Calculated properties

Calculations on an Ga atom dissolved interstitially in amorphous Ru72B28 (relaxed from the largest voids, mean over sites) with r2SCAN (remark: not checked against measurements; a learned potential made the glass; other atoms move most in some hops) yield an E_sol at the saddle point of the easiest hop, referenced to bulk Ga of 1.74 eV.

With PBEsol on r2SCAN geometries, we obtain for an Ru atom dissolved interstitially in amorphous TaN (relaxed from the largest voids, mean over sites) (remark: the same calculation in r2SCAN missed its lab check; a learned potential made the glass; some hops end in hardly any well; an estimate, as the glass settled further at some sites; single hops understate the barrier to diffusion) an E_sol at the saddle point of the easiest hop, referenced to bulk Ru of 2.24 eV.

Calculations on an Rh atom dissolved interstitially in amorphous Ta4N5 (relaxed from the largest voids, mean over sites) with PBEsol on r2SCAN geometries (remark: the same calculation in r2SCAN missed its lab check; a learned potential made the glass; an estimate, as the glass settled further at some sites; the glass settled further at some sites; single hops understate the barrier to diffusion) yield an E_sol at the saddle point of the easiest hop, referenced to bulk Rh of 1.42 eV.

Calculations on an Nb atom dissolved interstitially in amorphous TaC (relaxed from the largest voids, mean over sites) with PBEsol on r2SCAN geometries (remark: the same calculation in r2SCAN missed its lab check; a learned potential made the glass; an estimate, as the glass settled further at some sites; the glass settled further at some sites; other atoms move most in some hops; single hops understate the barrier to diffusion) yield an E_sol at the saddle point of the easiest hop, referenced to bulk Nb of 0.46 eV.